Cd on C's site in C (space group Fd-3m) was studied in DD-RSH-CAM, where its nearest-neighbour Cd–C distance, charge state +2 equals 1.92 angstrom, its off-center displacement of Cd (charge state +2) equals 0.04 angstrom, its nearest-neighbour Cd–C distance, charge state +1 equals 1.92 angstrom, its off-center displacement of Cd (charge state +1) equals 0.00 angstrom, its nearest-neighbour Cd–C distance, charge state 0 equals 1.89 angstrom and its off-center displacement of Cd (charge state 0) equals 0.04 angstrom.